When an O atom (bonded to 1 In, 1 Ga and 1 Zn; 3.13 Å from the defect) at an O vacancy holding two H (charge +2; as one H on metal and a hydroxyl; the missing O was bonded to 2 In and 2 Zn; nearest metals Zn at 1.9 Å, Zn at 2.0 Å, In at 2.3 Å, In at 2.7 Å and Ga at 3.5 Å) in low-density a-InGaZnO₄ model with ρ = 5.24 g·cm⁻³ is calculated with HSE06 on r2SCAN geometries (remark: such values missed their lab check; a learned potential made the glass), the nuclear quadrupole coupling constant C_Q of ¹⁷O is 6.15 MHz.